{"formula": "NiUCl6", "sg": "No. 12", "xc": "HSE06", "theoretical direct band gap [eV]": 3.06}